Task: estimate the HSE06+D3(BJ) result for a neutral Bi interstitial in InBi2Te4 (R-3m) (28-atom cell, from the pure elements) (remark: doubtful: it includes the strain energy of another functional's geometry).
Answer: ΔEf 0.7 eV